NpOsPt (Cm, #8) by DFT (PBE) -> density 18.74 g/cm³, energy above competing phases 45 meV/atom, states at Fermi level 2.30 per eV per atom
Na3CdO(PO4) (Pna2_1, #33) by r2SCAN meta-GGA -> density 3.77 g/cm³, cohesive energy 4.28 eV/atom
calcium tetrafluoroborate (Ca(BF4)2) (P2_1, #4) by r2SCAN meta-GGA -> density 2.48 g/cm³, energy above competing phases 22 meV/atom, cohesive energy 5.39 eV/atom
YCo3 (Cmcm, #63) by r2SCAN meta-GGA -> density 7.05 g/cm³, energy above competing phases 191 meV/atom, cohesive energy 4.51 eV/atom, states at Fermi level 0.82 per eV per atom
tetragonal strontium hafnate (I4/mcm, #140) by DFT (PBE) -> density 7.46 g/cm³, energy above competing phases 8 meV/atom, cohesive energy 6.80 eV/atom; vs measured: SrHfO3 (perovskite): density 7.74 g/cm³ (from unit-cell volume)
Li2Mn2OSe2 (I4/mmm, #139) by r²SCAN+rVV10 -> density 4.32 g/cm³, energy above competing phases 66 meV/atom, cohesive energy 3.99 eV/atom
KNiF4 (Cmcm, #63) by r²SCAN+U -> density 3.62 g/cm³
HfTaGaC (R3m, #160) by DFT (PBEsol) -> density 12.35 g/cm³, states at Fermi level 0.28 per eV per atom
CaNi(SeO3)2 (C2/c, #15) by r²SCAN+U -> density 3.96 g/cm³, energy above competing phases 7 meV/atom
Li3Co2Fe2O8 (C2/m, #12) by r²SCAN+U -> density 4.61 g/cm³
1T-lithium titanium disulfide by r2SCAN meta-GGA -> density 3.06 g/cm³, energy above competing phases -36 meV/atom, cohesive energy 4.68 eV/atom
selenium monosulfide (SeS) (C2, #5) by r²SCAN+rVV10 -> density 3.58 g/cm³, energy above competing phases 27 meV/atom, cohesive energy 2.86 eV/atom; vs measured: SeS (phase not stated): density 3.29 g/cm³
B20 manganese monosilicide by r2SCAN meta-GGA -> density 5.83 g/cm³, energy above competing phases -19 meV/atom, cohesive energy 4.28 eV/atom, states at Fermi level 0.25 per eV per atom; vs measured: density 5.85 g/cm³ (X-ray)
inverse spinel nickel manganite (P4_122, #91) by r2SCAN meta-GGA -> density 5.30 g/cm³, energy above competing phases -7 meV/atom, cohesive energy 5.05 eV/atom
GdCrS3 (Cmcm, #63) by DFT (PBE) -> density 5.40 g/cm³, energy above competing phases 22 meV/atom, cohesive energy 4.79 eV/atom; vs measured: GdCrS3 (monoclinic, P21/c): density 5.29 g/cm³ (X-ray density)
SrAu4Cd2 (I4/mmm, #139) by r2SCAN meta-GGA -> density 12.39 g/cm³, energy above competing phases -47 meV/atom, cohesive energy 3.03 eV/atom, states at Fermi level 0.23 per eV per atom
Y3Sc2Al3O12 (Ia-3d) by r2SCAN meta-GGA -> density 4.46 g/cm³, energy above competing phases -14 meV/atom, cohesive energy 6.97 eV/atom
LaMgCo4 (P6_3mc, #186) by r2SCAN meta-GGA -> density 7.11 g/cm³, cohesive energy 4.00 eV/atom, states at Fermi level 0.762 per eV per atom
Lu(SeO3)F (P21/m) by r2SCAN meta-GGA -> density 5.56 g/cm³, energy above competing phases 2 meV/atom, cohesive energy 5.25 eV/atom
Ta4Ir3Pd (P4/mmm) by r2SCAN meta-GGA -> density 18.40 g/cm³, energy above competing phases 35 meV/atom, cohesive energy 7.73 eV/atom, states at Fermi level 0.66 per eV per atom
BaMoN2 (P4/nmm, #129) by r2SCAN meta-GGA -> density 6.56 g/cm³, cohesive energy 4.98 eV/atom, states at Fermi level 0.51 per eV per atom
niobium arsenide (NbAs) (I4_1md, #109) by r²SCAN+rVV10 -> density 7.99 g/cm³, energy above competing phases -118 meV/atom, cohesive energy 5.73 eV/atom, states at Fermi level 0.06 per eV per atom; vs measured: density 7.93 g/cm³ (tetragonal)
MnMoBr5 (C222_1, #20) by r²SCAN+U+rVV10 -> density 4.43 g/cm³
K2BiTeO6 (Fm-3m, #225) by r2SCAN meta-GGA -> density 6.05 g/cm³, cohesive energy 3.73 eV/atom, states at Fermi level 0.09 per eV per atom
Cs2CaTiSe4 (Fddd, #70) by DFT (PBE) -> density 3.37 g/cm³, cohesive energy 3.79 eV/atom
NdCuGa (Pnma, #62) by DFT (PBE) -> density 7.49 g/cm³, energy above competing phases -12 meV/atom, states at Fermi level 0.83 per eV per atom
YAl2Ge (P4/mmm, #123) by r2SCAN meta-GGA -> density 4.61 g/cm³, energy above competing phases 133 meV/atom, cohesive energy 4.21 eV/atom, states at Fermi level 0.33 per eV per atom
Mn3GeC (Pm-3m, #221) by r2SCAN meta-GGA -> density 6.48 g/cm³, energy above competing phases 40 meV/atom, cohesive energy 4.33 eV/atom, states at Fermi level 0.67 per eV per atom
Cu5ScS4 (C2/m) by r2SCAN meta-GGA -> density 5.07 g/cm³, energy above competing phases 56 meV/atom, cohesive energy 4.21 eV/atom
Hg3Mn2Se5 (I-4m2, #119) by r²SCAN+rVV10 -> density 6.77 g/cm³, cohesive energy 2.76 eV/atom
LaOsRh2Si2 (Cmmm, #65) by r2SCAN meta-GGA -> density 9.82 g/cm³, energy above competing phases 90 meV/atom, cohesive energy 6.25 eV/atom, states at Fermi level 0.35 per eV per atom
monoclinic chromium(III) chloride by r²SCAN+rVV10 -> density 2.96 g/cm³, energy above competing phases -301 meV/atom, cohesive energy 3.51 eV/atom; vs measured: CrCl3 (phase not stated): density 2.8 g/cm³, cohesive energy 3.19 eV per atom (heats of formation)